compound, system, theory, remark, number of contacts per unit area between film Hf and electrode Mo atoms [per nm²], "minimum d(Hf–Mo) across the interface (film Hf, electrode Mo) [Å]", ⟨d⟩ of Hf(film)–Mo(electrode) contacts [Å]
ferroelectric Pca2_1 Hf0.5Zr0.5O2(001) film sandwiched between Mo(110) electrodes under short-circuit conditions, "8 cation planes thick, ordered alloy, bcc Mo strained to fit the film, abrupt single-domain model, polarization counted from cubic fluorite, with Ti in place of the metal of the electrode's first plane at its top interface, polarized away from the top interface, at the interface that the polarization points toward", r²SCAN+rVV10, not checked against measurements, 13.9, 2.80, 3.25